Simulation summary

The band of the bend of OH bonded to three La (the 3rd highest in wavenumber of 6 such; one mode per cell) on hydroxylated hexagonal La2O3(0001), with 10.0 OH per nm² (1.2 nm² cell) was studied in r²SCAN+rVV10 (remark: not checked against measurements; one of several forms of this termination), where its integrated IR absorption intensity per cell, polarised along the surface normal equals 2.2 km/mol.

Ta_Ru at the Σ3 (112)[1-10] STGB in CsCl-type RuAl (0.87 nm² per solute atom) was studied in DFT (PBEsol) (remark: not checked against measurements), where its Rice-Wang embrittlement energy per solute atom, signed negative for embrittlers and positive for cohesion enhancers, solute at its lowest-energy site on either fracture surface equals -1.26 eV.

Within r²SCAN+rVV10, HCl-modified hydroxylated α-quartz SiO<sub>2</sub>(0001), starting from 9.7 geminal silanols per nm² and adsorbing 2.8 HCl per nm² (1.44 nm² supercell) is found to have a mean Bader charge of added Cl bonded to 1 H of -0.43 e and a mean Cl-H bond distance for added Cl coordinated to 1 H of 1.331 Å.

Within optB88-vdW//rev-vdW-DF2, the reaction Ru(Cp)* + H* → Ru* + CpH* on Ru(10-11) (remark: the same calculation in rev-vdW-DF2 missed its lab check; the path may rise further; only an estimate, as no saddle converged) is found to have an E<sub>TS</sub> − E<sub>IS</sub>, with the reactants adsorbed separately as the initial state of 2.37 eV.

Within optB88-vdW//rev-vdW-DF2, CH<sub>3</sub>N(C)CH<sub>2</sub>CH<sub>2</sub>N(CH)CH<sub>3</sub>* → CH<sub>3</sub>N(C)CH<sub>2</sub>CH<sub>2</sub>NCH<sub>3</sub>* + CH* on Al/Ni-terminated NiAl(110) (remark: not checked against measurements) is found to have a reaction energy with each species adsorbed separately of -0.10 eV.

the gas-phase dissociation CF3CHF⁻ → CF3CF + H⁻ (parent molecule: 1,2,2,2-tetrafluoroethyl radical) was studied in ωB97M-V//ωB97X-D3(BJ) (remark: not checked against measurements), where its ΔE<sub>diss</sub>(0 K) equals 4.80 eV.

Within ωB97X-D3(BJ), gaseous SiCl3(NSi2H6)⁺ (doublet, cation of: trichloro(disilylamino)silane) is found to have a Hirshfeld spin population on the disilylamido ligand of 0.90.

the reaction RhCp(CO)2* → RhCp(CO)* + CO* on Rh(111) precovered with 10.2 O per nm² (1.57 nm² cell) was studied in r²SCAN+rVV10//rev-vdW-DF2 (remark: the same calculation in rev-vdW-DF2 missed its lab check on clean surfaces' barriers; the slab's lower magnetic state isn't used), where its E<sub>a</sub> from the adsorbed reactant equals 0.24 eV, its transition-state energy referenced to the vapour-phase reactant equals -2.76 eV and its coverage-induced shift of the transition-state energy from its clean-surface value, both relative to the gas phase equals 0.84 eV.

Within DD-r²SCAN, a Si atom occupying a Hf lattice site in hafnia [No. 29] (energetically preferred configuration in each charge state) (remark: not checked against measurements) is found to have a relaxation volume in charge state 0 of -3.2 Å3, a biaxial strain coefficient of the formation energy, (001) plane, tensile strain positive, charge state q = 0 of 17 meV/% and a strain coefficient of the formation energy for uniaxial stress along [100], tension positive, charge state q = 0 of -74 meV/%.

Within r²SCAN+rVV10, AsH<sub>3</sub> on bare C-type (bixbyite) Y<sub>2</sub>O<sub>3</sub>(111) (adsorbed as the whole molecule, 0.52 per square nanometre) (remark: at best metastable, as a reacted form is lower in r2SCAN+rVV10) is found to have a shortest bond from adsorbate As to surface Y of 3.17 Å and a largest change in As-H bond length on adsorption of -0.015 Å.

Within r2SCAN meta-GGA, Ge-doped polar orthorhombic (Pca2_1) Hf<sub>0.5</sub>Zr<sub>0.5</sub>O<sub>2</sub> with Ge on 6.25% of the cation sites and uncompensated vacancies on 1.56% of the O sites (fully relaxed Hf<sub>15</sub>Zr<sub>15</sub>Ge<sub>2</sub>O<sub>63</sub> supercell, one special quasi-random structure) (remark: not checked against measurements) is found to have a lattice parameter a of 5.285 Å, a b-axis length of 5.036 Å and a unit-cell edge c of 5.083 Å.

gaseous Si(CH2tBu)Cl3⁻ (doublet, anion of: trichloro(neopentyl)silane) was studied in ωB97X-D3(BJ), where its maximum bond angle θ(Cl-Si-Cl) equals 158 degrees.

Within LAK on r²SCAN geometries, an O atom (bonded to 1 In, 1 Ga and 2 Zn; 2.69 Å from the defect) at an O vacancy holding one H (charge -1; as H on metal; the missing O was bonded to 1 In and 3 Zn; nearest metals Zn at 1.7 Å, Zn at 1.9 Å, Zn at 2.6 Å, In at 3.1 Å and Ga at 3.3 Å) in InGaZnO<sub>4</sub> in the amorphous state (remark: such values missed their lab check; a learned potential made the glass; metals trap two of the electrons, and in HSE06 such forms are almost never as stable as charge +1) is found to have a ¹⁷O quadrupole coupling constant (C_Q) of 2.68 MHz.

The reaction acetone → C3H5O* + H* (as an enolate) on amorphous Al<sub>2</sub>O<sub>3</sub> with 7.2 OH per 100 Å² of surface (surface cell area 1.11 nm²) was studied in r²SCAN+rVV10 (remark: one patch of a glass that a learned potential made; other bonds change too; the slab has a lower form), where its q<sub>Bader</sub> of the reacting Al atom at the transition state equals 2.60 e, its q<sub>Bader</sub> of the reacting C atom at the transition state equals -0.20 e and its q<sub>Bader</sub> of the reacting H atom at the transition state equals 0.47 e.

Within r²SCAN+rVV10, HfO<sub>2</sub>:Y (6.25 cat%) in the monoclinic P21/c phase with compensating V_O on 1.56% of sites (-3% biaxial strain relative to the polar phase's (001) plane, lowest-energy orientation for this phase, one Hf<sub>30</sub>Y<sub>2</sub>O<sub>63</sub> SQS cell) (remark: not checked against measurements) is found to have a pseudocubic short-axis length of 4.883 Å, an intermediate axis length of the pseudocubic unit cell of 5.087 Å and a pseudocubic long-axis length of 5.391 Å.

the reaction Ti(NH2)Br4* → Ti(HBr)(NH)Br3* on N/Ti-terminated TiN(100) was studied in RPBE//rev-vdW-DF2, where its E<sub>a</sub> from the adsorbed reactant equals 1.24 eV.

Within rev-vdW-DF2 on r²SCAN+rVV10 geometries, the reaction Si-N + HF → Si-F + H-N of one molecule with one Si-N bond in amorphous Si3N4 (at the bond with the lowest transition state found) (remark: barely checked against measurements; a learned potential made the glass; probably about 0.2 eV too low, to judge by coupled cluster on molecules; the molecule may have easier ways to react; the attacked bond doesn't fully break) is found to have an E<sub>act</sub> with respect to the molecule's most favorable state next to the bond of 0.28 eV.

the reaction of liquid water with GeH(SiH<sub>3</sub>)<sub>2</sub>-H (a cluster model of SiGe) that breaks the Ge-H bond (model with 3 extra explicit waters, reacting directly in pure water without forming an adduct) was studied in r²SCAN-D4/SMD//B3LYP-D4 (remark: this method missed its lab check; the change with temperature is unreliable; ωB97M-V's barriers for Ge and SiGe are far above those from measured etch rates), where its log10 of the per-bond transition state theory rate in s⁻¹ at 80 °C in pure H2O equals -13.3 and its log10 of the per-bond transition state theory rate in s⁻¹ at 160 °C in pure H2O equals -10.1.

Within PBEsol at r²SCAN's lattice, O on N's site next to Zr on Al's site in wurtzite AlN [P63mc] (charge 0, Cs symmetry) (remark: the ground state's spin is unsure) is found to have a ⟨d(O–Al)⟩ over 2 Al neighbors of the defect O of 1.830 Å.

Within r²SCAN+rVV10, a Ti cluster of 6 atoms on the Si(111) surface, each top Si site bearing a single CH<sub>3</sub> (remark: this method missed its lab check; reactions weren't searched for, so a lower one may exist) is found to have an energy of a surface-bond-breaking form relative to the ground-state intact form of -2.45 eV.

Within ωB97M-V/SMD//B3LYP-D4 with 12 explicit outer waters, the aqueous equilibrium [TeO(OH)2(H2O)2] + Cl⁻ + H⁺ ⇌ [TeCl(OH)3(H2O)2] (remark: not checked against measurements, and ωB97M-V/SMD's mean absolute error on binding constants is 1.8 log units) is found to have a log_10 K (25 °C) of 3.7 and a standard Gibbs free energy of reaction at 25 °C of -21.2 kJ/mol.

an O vacancy in amorphous In-Ga-Zn oxide (In:Ga:Zn = 4:2:3) (Fermi level at the conduction band minimum, against ½O2) was studied in HSE06 (relaxed in HSE06) (remark: a learned potential made the glass; not checked against measurements), where its std. dev. of formation energy over sites, q = +2 equals 0.74 eV.

Within r2SCAN meta-GGA, ZnO (P63mc) with Sb on 2.78% of the Zn sites (1.2×10²¹ cm⁻³) (periodic array of neutral dopants, at the undoped r2SCAN lattice, site symmetry 3m, no spin-orbit coupling) (remark: not checked against measurements; another form is close in energy, and other methods may prefer it) is found to have a shift of the valence band maximum on doping, referenced to the host atomic cores of 0.041 eV, a fraction of spectral weight preserved at the valence band edge of 80 %, a proportion of the VBM wavefunction residing on Sb of 0.0 %, a dopant-induced CB edge shift (host-core reference) of 0.460 eV, a band-unfolding weight of the CBM state of 64 % and a CBM weight on Sb of 12 %.

B-doped wurtzite AlN with B on 4.17% of cation sites ((0001) film, equibiaxial strain +2%, one SQS realization, cell contents Al<sub>46</sub>B<sub>2</sub>N<sub>48</sub>) was studied in r²SCAN+rVV10 (remark: not checked against measurements), where its static dielectric constant perpendicular to c at fixed strain equals 8.46 and its ε<sub>∥</sub>(0) for E ∥ c at fixed strain equals 9.68.

Within one-shot HSE06 on r²SCAN+rVV10 orbitals and geometries, an isolated slab with 6 metal-atom layers built from bulk P21/c ZrO<sub>2</sub> in the (010) orientation (1 NH<sub>3</sub> adsorbed on each surface per 27 Å² cell) (remark: not checked against measurements; sensitive to the arrangement of H; the k-mesh can miss a band edge) is found to have an electron affinity (EA) based on the bulk conduction band edge, averaged over the top and bottom surfaces of 2.08 eV.

Within scalar-relativistic r²SCAN, an isolated Ge⁰–Sb⁰ atom pair (lowest-lying state found, taken as positive with the positive pole at Sb) is found to have a permanent dipole moment (PDM) at R = 0.7 Å of -0.48 D, a permanent dipole moment (PDM) at R = 0.8 Å of -0.38 D, a permanent dipole moment (PDM) at R = 0.9 Å of -0.03 D, a permanent dipole moment (PDM) at R = 1 Å of 0.31 D, a permanent dipole moment (PDM) at R = 1.1 Å of 0.45 D and a permanent dipole moment (PDM) at R = 1.2 Å of 0.45 D.

An In atom (bonded to 5 O; to 6 O without the defect; 2.59 Å from the defect) at an O vacancy (charge 0; the missing O was bonded to 4 In; nearest metals In at 1.9 Å, In at 2.0 Å, In at 2.6 Å, In at 2.6 Å and In at 3.6 Å) in amorphous InGaZnO_x (In/Ga/Zn molar ratio 3/1/1) was studied in LAK on r²SCAN geometries (remark: such values missed their lab check, which had only other elements; a learned potential made the glass), where its ¹¹⁵In NQCC (C_Q) equals -227 MHz.

the gas-phase reaction WO2F2 + H2 → WO2HF + HF was studied in CCSD(T)//PBE0-D3(BJ) (remark: not checked against measurements), where its one-step activation enthalpy at 298 K relative to the separated reactants equals 141.3 kJ/mol.

an additional aluminum atom in the amorphous ZrSiO<sub>4</sub> matrix (E<sub>F</sub> = (E<sub>VBM</sub> + E<sub>CBM</sub>)/2) was studied in PBEsol on r²SCAN geometries (remark: not checked against measurements; a learned potential made the glass), where its equilibrium charge state equals 3 e.

Within RPBE, Si substituting for Mo at the Σ3 (111)[1-10] symmetric tilt grain boundary in bcc Mo (1 Si atom per 0.17 nm² of GB, loaded normal to the GB at 0 K, lateral dimensions fixed, 30-site bicrystal, minimum width 4.5 Å, GB spacing 14 Å, strain relative to the clean bicrystal length, tension positive) (remark: not fully relaxed) is found to have a normal stress at 12.75% strain of 16.2 GPa, a normal stress at 13.5% strain of 14.6 GPa and a normal stress at 15% strain of 16.6 GPa.

Within PBE0-D3(BJ)//ωB97X-D3(BJ), the reaction RuCl2(CO)(g) + e⁻ → RuCl(CO)⁺(g) + Cl(g) + 2e⁻ (remark: not checked against measurements) is found to have a thermochemical onset at 0 K of 11.98 eV.

The reaction aniline → C6H6N* + H* (by C-H scission) on (0001) surface of cobalt with all fcc hollow sites occupied by hydrogen atoms (at a gas pressure of 10 Pa, in a 0.84 nm² simulation cell) was studied in transition-state theory on optB88-vdW//r²SCAN+rVV10 (remark: r2SCAN+rVV10 missed its lab check on sticking probabilities; with estimated vibrations), where its log10 of the rate constant from the adsorbed state in s⁻¹ at 250 °C equals -11.3.